{"compound": "low-density amorphous InGaZnO4 (5.53 g/cm³)", "system": "In atom (bonded to 4 O; to 5 O without the defect; 2.19 Å from the defect) at an O vacancy (charge 0; the missing O was bonded to 1 In, 1 Ga and 2 Zn; nearest metals Ga at 1.6 Å, Zn at 1.8 Å, In at 2.2 Å, Zn at 2.6 Å and Ga at 3.5 Å)", "method": "DFT-r2SCAN", "remark": "such values missed their lab check, which had only other elements; a learned potential made the glass", "¹¹⁵In quadrupolar coupling constant C_Q [MHz]": -172, "asymmetry η_Q of the quadrupole coupling tensor": 0.68}
{"compound": "gas-phase electron–Sb(CF3)Cl2 collision process yielding the Sb(CF3)Cl⁺ fragment ion, a neutral Cl atom and 2 free electrons", "method": "ωB97M-V//ωB97X-D3(BJ)", "remark": "not checked against measurements", "thermochemical threshold at 0 K [eV]": 12.08}
{"compound": "gas-phase dissociation InH(NEtMe) → In(NEtMe) + H", "method": "r2SCAN-D4//ωB97X-D3(BJ)", "remark": "not checked against measurements", "dissociation energy at 0 K [eV]": 1.18}
{"compound": "m-hafnia", "system": "V_Hf–Li_i center, global-minimum configuration found for each charge state", "method": "DD-r2SCAN", "remark": "not checked against measurements", "ΔV_rel (q = -1, E_F = E_V) [Å3]": 3.2, "Ω_rel for q = -1 with E_F at the conduction-band minimum [Å3]": 1.9, "rate of change of the formation energy with equibiaxial tensile strain in (001), charge -1, Fermi level at the top of the valence band [meV/%]": -16, "slope of defect formation energy vs. tensile strain, uniaxial stress along [100], charge -1, Fermi level at the valence band edge [meV/%]": -101}
{"compound": "α-cristobalite SiO2(101) with 4.9 single silanols per nm²", "system": "C atom (bonded to 3 H and C; one of 4 alike) of intact adsorbed Hf(OEt)4, coverage 0.61 per nm²", "method": "HSE06 ΔSCF on r2SCAN+rVV10 geometries", "remark": "not checked against measurements; at best metastable, as a reacted form is lower", "core-level C 1s binding-energy shift (relative to C bonded to 3 H and C in gaseous Hf(OEt)4) [eV]": -0.32}
{"compound": "single O atom inserted into amorphous Ta50C25N25", "system": "one cell, ground-state site, nearby Ta at 2.06, 2.07, 2.20 and 2.29 Å", "method": "DFT-r2SCAN", "remark": "a learned potential made the glass", "QTAIM charge on O [e]": -1.30, "approximate partial atomic volume of oxygen [Å3]": 4.8, "maximum host-atom displacement (Ta atom) [Å]": 0.19}
{"compound": "aqueous cleavage of the Ge-S bond of Ge(OH)3-SGeH3 (a cluster model of sulfur-passivated germanium) by HF2⁻", "system": "microsolvated by 3 extra waters, 1 mol/L etchant, associative route", "method": "ωB97M-V/C-PCM//B3LYP-D4", "remark": "this method missed its lab check", "ΔG‡(25 °C, largest rise from reactants or any earlier minimum) [kJ mol⁻¹]": 49.8, "log10(k_Eyring/s⁻¹) per bond at 25 °C with 1 mol/L etchant": 4.1}
{"compound": "gas-phase reaction Al(acac)Cl2 → Al(acac)Cl + Cl", "system": "acac: acetylacetonate", "method": "PBE0-D3(BJ)", "remark": "not checked against measurements", "reaction enthalpy Δ_rH at T = 298 K [kJ mol⁻¹]": 513.2, "entropy change on reaction at a temperature of 298 K and a pressure of 1 bar [J/(mol K)]": 134}
{"compound": "formation of Mo(HBr)(NH)Br3* from Mo(NH2)Br4* on the Mo/N-terminated (001) surface of β-Mo2N", "method": "harmonic transition-state theory on r2SCAN+rVV10//rev-vdW-DF2", "remark": "the same calculation in rev-vdW-DF2 missed its lab check on barriers; may include the slab's own magnetism", "lg(k_fwd/s⁻¹) at 200 °C": -6.6, "lg(k_fwd/s⁻¹) at 300 °C": -3.1, "lg(k_fwd/s⁻¹) at 400 °C": -0.6}
{"compound": "Mo", "space_group": "Im-3m", "system": "solute W on the (110) surface, unreconstructed, with the step along [1-11], on the vicinal (5 4 -1) surface with terraces 11.5 Å wide, one W per 8.1 Å of step, with W attached to the step as an adatom", "method": "DFT-PBEsol", "remark": "converged only to about 0.04 eV", "change in work function (Φ − Φ_clean) [eV]": -0.07}
{"compound": "Ge substituting for one Ta atom at a depth of 4.2 Å in Si-terminated TaSi2(10-12)", "method": "rev-vdW-DF2", "remark": "this method missed its lab check on pure metals", "substitution energy of Ge for Ta relative to bulk Ge and bulk Ta [eV]": 4.28}
{"compound": "reaction AsH2(CF3)(g) → AsH(CF3)(g) + H(g)", "method": "PBE0-D3(BJ)//ωB97X-D3(BJ)", "remark": "not checked against measurements", "dissociation energy at 0 K [eV]": 3.04}
{"compound": "gas-phase dissociative electron attachment e⁻ + SiH2(OtBu) → SiH2⁻ + OtBu", "method": "PBE0-D3(BJ)//ωB97X-D3(BJ)", "remark": "not checked against measurements", "thermochemical threshold at 0 K [eV]": 2.56}
{"compound": "cubic boron arsenide", "space_group": "F-43m", "system": "V_B center, charge -3, atom: As with 3 B at 2.07 to 2.08 Å, 2.0 Å from the defect", "method": "HSE06 ΔSCF on r2SCAN geometries", "remark": "such values missed their lab check", "binding-energy shift of the As 3d photoemission peak from its position in the defect-free material [eV]": -2.60}
{"compound": "short-circuited CoAl/BaTiO3/CoAl (001) heterostructure with Co-terminated CoAl and with BaTiO3 in the tetragonal P4mm phase", "system": "thickness 17 cation planes, terminated by BaO, CoAl in the CsCl structure strained to match the ferroelectric, abrupt junctions, single-domain state, plane 1 at the interface that P points away from", "method": "r2SCAN+rVV10", "remark": "not checked against measurements", "out-of-plane polar cation–anion displacement δ_z in cation plane 7 [Å]": 0.09, "out-of-plane polar cation–anion displacement δ_z in cation plane 8 [Å]": 0.10, "out-of-plane polar cation–anion displacement δ_z in cation plane 9 [Å]": 0.08, "out-of-plane polar cation–anion displacement δ_z in cation plane 10 [Å]": 0.10, "out-of-plane polar cation–anion displacement δ_z in cation plane 11 [Å]": 0.08, "out-of-plane polar cation–anion displacement δ_z in cation plane 12 [Å]": 0.10}
{"compound": "clean NiSi(010) slab (Miller indices referred to the Pnma cell with b shortest)", "system": "Cl atom (bonded to Si of the surface) of reacted SiHCl3 (split into Cl2HSi (on Ni and Si) and Cl (on Si)), surface concentration Γ = 0.89 nm⁻²", "method": "PBEsol ΔSCF on r2SCAN+rVV10 geometries", "remark": "its lab check passed, but had no case like this; the thin slab distorts; the surface is metastable, as it has a lower form; other products may be lower", "binding energy E_b of the chlorine 2p3/2 level with respect to the Fermi energy after calibration to one experimental line [eV]": 198.74}
{"compound": "bixbyite indium(III) oxide", "system": "V_In center, charge +2, spin 3/2, on the In site with 6 O at a mean 2.19 Å, about C2 symmetry, nucleus: O with 3 In at 2.17 to 2.27 Å, with the most spin, mean of 2 alike", "method": "DFT-HSE06", "remark": "a lower, rearranged state exists; the state is in doubt; the ground state is unsure", "oxygen-17 hyperfine interaction tensor eigenvalue closest to zero [MHz]": 27.6, "principal component of A(¹⁷O) with the second-largest magnitude [MHz]": 27.8, "principal component of A(¹⁷O) with the largest absolute value [MHz]": -103, "core-polarization contribution to the ¹⁷O isotropic hyperfine coupling constant [MHz]": 37.6}
{"compound": "one Al atom on free-standing graphene with a divacancy", "method": "r2SCAN+rVV10", "remark": "this method missed its lab check", "E_bind at the most favourable binding site, free-atom reference, positive when bound [eV]": 5.77, "E_TS − E_free atom for penetration through the sheet [eV]": -2.01, "energy at the most stable site relative to bulk Al [eV]": -2.03, "ΔE_TS for passing through the sheet (ref. bulk Al) [eV]": 1.73, "ΔE_min (ref. adatom on pristine sheet) [eV]": -4.69, "energy of the penetration transition state referenced to the adatom on the pristine sheet [eV]": -0.93}
{"compound": "diamond cubic silicon", "space_group": "Fd-3m", "system": "Zn_Si center, charge 0, spin 1, about C3v symmetry, nucleus: Si with 3 Si at 2.33 to 2.35 Å and 1 Zn at 2.45 Å, 2.45 Å from the atom with the most spin, mean of 3 alike", "method": "PBEsol on HSE06 geometries", "remark": "the ground state is unsure; sensitive to the k-mesh", "∫(ρ↑ − ρ↓) dV over the atom's Voronoi cell [electrons]": 0.161}
{"compound": "the gas-phase dissociative electron attachment e⁻ + Hf(iPr)(OMe)3 → Hf(iPr)(OMe)2 + OCH3⁻", "method": "B2GP-PLYP-D3(BJ)//ωB97X-D3(BJ)", "remark": "not checked against measurements", "thermochemical threshold at 0 K [eV]": 3.99}
{"compound": "clean β-Si3N4(10-10) surface", "system": "Cl atom (bonded to Si of the surface) of reacted AlMe2Cl (split into CH3Al (on N), CH3 (on Si) and Cl (on Si)), surface concentration Γ = 0.76 nm⁻²", "method": "HSE06 ΔSCF on r2SCAN+rVV10 geometries", "remark": "its lab check passed, but had no case like this; other products may be lower", "Cl 2p3/2 XPS peak position on a binding-energy scale zeroed at the adsorbate-free surface's vacuum level and calibrated with one measured line [eV]": 205.67}
{"compound": "Ru(CO)⁻ + N2 channel of dissociative attachment to Ru(CO)(N2) in the gas phase", "method": "B2GP-PLYP-D3(BJ)//ωB97X-D3(BJ)", "remark": "not checked against measurements; spin-contaminated", "thermochemical threshold at 0 K [eV]": -0.16}
{"compound": "the reaction cyclo[CCCHCHCH]* → CHCHCHCC* on Al-terminated RuAl(100) precovered with 5.6 Cl per nm²", "system": "1.07 nm² cell", "method": "rev-vdW-DF2", "remark": "this method missed its lab check on clean surfaces' barriers; the surface itself rearranges; the search may have missed a lower arrangement of the layer", "reverse activation barrier from the adsorbed product [eV]": 0.88}
{"compound": "polar orthorhombic (Pca21) ZrO2 with Al on 6.25% of the cation sites and W on 3.12% of the cation sites", "system": "stress-free, one quasi-random Zr29Al2WO64 cell, single domain, axis 1 the long one and 3 along the polarization as counted from fluorite", "method": "DFT-PBEsol", "remark": "not checked against measurements", "clamped-film piezoelectric coefficient d33,f along c [pm/V]": -6.61}